Simulation summary

Compound & System & Functional & Remark & Result \\
\hline
amorphous InGaZnO4 with 6.9 OH per nm² & N atom (in a molecule with no bond to the surface; bonded to 2 C and Si; accepting an H bond from O) of intact adsorbed SiH3(NiPr2), coverage 0.86 per nm² & PBEsol ΔSCF on r²SCAN+rVV10 geometries & not checked against measurements; one small patch, and a learned potential made the glass; the surface is metastable, as it has a lower form & chemical shift of the nitrogen 1s binding energy relative to nitrogen bound to 2 C and Si in SiH$_{3}$(NiPr$_{2}$) vapour -0.36 eV \\
gas-phase reaction HfCpCl3 + Si(NH2)(OSiH3)3 → Hf(NHSi(OSiH3)3)CpCl2 + HCl & second reactant: a molecular model of an amino group on oxide; surface modeled: silicon oxynitride & ωB97M-V//ωB97X-D3(BJ) & not checked against measurements; the saddle lies below the separated products; another of the model's groups binds in the highest saddle, which may lie too low & enthalpy barrier at 298 K with respect to the free reactants on the singlet potential energy surface 25.9 kJ/mol \\